First-principles data

We ran r2SCAN on SrZn2P2 (space group P-3m1) and found that its 1D u_rms(Sr) at 298 K is 0.087 Å, its 1D u_rms(Zn) at 298 K is 0.097 Å and its 1D u_rms(P) at 298 K is 0.081 Å.
We ran r²SCAN+U on CaMn(SeO4)2 (space group I-4m2, tetragonal) and found that its mean atomic volume is 13 A^3/atom.
When ordered In0.25Ga0.75N (space group Cm, monoclinic) is calculated with r2SCAN (remark: signs depend on the cell's orientation), the ionic contribution to the Pockels coefficient r23 is -0.18 pm/V, the ionic contribution to the Pockels coefficient r51 is 0.76 pm/V, the ionic contribution to the Pockels coefficient r13 is 0.76 pm/V, the ionic contribution to the Pockels coefficient r21 is -0.80 pm/V, the ionic contribution to the Pockels coefficient r42 is -0.02 pm/V and the ionic contribution to the Pockels coefficient r33 is -0.62 pm/V.
We ran HSE06 with spin–orbit coupling on electrons in Ba2GaSbO (space group P21/m) and found that its thermopower at 600 K for a doping level of 1e+18 cm⁻³ is -400 uV/K, its thermopower at 600 K for a doping level of 1e+19 cm⁻³ is -246 uV/K and its thermopower at 600 K for a doping level of 1e+20 cm⁻³ is -101 uV/K.